First-principles data

Formula & Case & Method & Remark & Infrared (IR) absorption intensity lost per simulation cell, as for one line of the same height [km/mol] \\
\hline
α-cristobalite SiO2(101) with 4.9 single silanols per nm² & loss peak (mostly the symmetric C-H stretch of CH3 bonded to Si) in the infrared difference spectrum (after less before, reacting groups only, field normal to the surface, 20 cm-1 line width) of the step O-SiMe3* + GaMe3 → O-GaMe2* + SiMe4 (earlier: SiMe3(NMe2) binds at O-H and loses NMe2 as HNMe2), 1.6 nm² cell & r²SCAN+rVV10 & not checked against measurements; the product may have lower forms & 1.7 \\
β-Si$_{3}$N$_{4}$(0001) covered with NH$_{2}$ (6.0 nm⁻²) and NH (6.0 nm⁻²) & loss peak (mostly the N-C stretch of CH2 bonded to C and N) in the infrared difference spectrum (after less before, reacting groups only, field normal to the surface, 20 cm-1 line width) of the step N-Hf(NH2)(NEtMe)2* + NH3 → N-Hf(NH2)2(NEtMe)* + HNEtMe (earlier: Hf(NEtMe)4 binds at N-H and loses NEtMe as HNEtMe, then NH3 replaces the grafted group's NEtMe with NH2, releasing HNEtMe), 1.5 nm² cell & r²SCAN+rVV10 & not checked against measurements; the product may have lower forms & 9.4 \\
otherwise H-saturated Si(110) surface & loss peak (mostly the Si-H stretch of SiH bonded to three Si) in the infrared difference spectrum (after less before, reacting groups only, field normal to the surface, 20 cm-1 line width) of the step Br* + H* → HBr(g) (at two bonded surface atoms (Ge-Br and Ge-H)), 1.3 nm² cell & r²SCAN+rVV10 & not checked against measurements; the product may have lower forms & 11 \\